monoclinic HfO2 (-111) slab, initially bare and then modified by exchanging O for 2 Br (5.3 per nm²), recoil ejection of HfBr2 from the surface, kick along the outward normal to the group HfBr2 as a whole, which has 3 Hf-Br and 1 Hf-O bonds to the surface and whose Hf lies 2.07 Å below the highest atom, 1.31 nm² cell at 0 K, one trajectory after a recoil of 12.2 eV
functional: r2SCAN molecular dynamics
remark: may be off, as the trajectory didn't conserve energy well
gain in potential energy (at 220.09 fs): 5.91 eV
gain in potential energy (at 272.49 fs): 6.45 eV
gain in potential energy (at 326.73 fs): 6.46 eV

(100) silicon substrate, originally bare with buckled dimers in a p(2×2) pattern, that has taken up 0.8 × 10¹⁴ HCl/cm², recoil ejection of H from the surface, kick along the outward normal to the H atom, which has 1 H-Si bond to the surface and lies 0.49 Å below the highest atom, 1.18 nm² cell at 0 K, one trajectory after a recoil of 3.683 eV
functional: r2SCAN molecular dynamics
gain in potential energy (at 2.14 fs): 1.10 eV
gain in potential energy (at 4.97 fs): 2.48 eV
gain in potential energy (at 9.22 fs): 3.10 eV
gain in potential energy (at 15.28 fs): 3.36 eV